{"compound": "rhombohedral In2PSb", "space_group": "R-3m", "method": "PBEsol+SOC", "D(E) averaged from about 0.2 eV below to about 0.2 eV above EF [states/eV per atom]": 0.490, "average Fermi velocity [10⁵ m/s]": 7.664}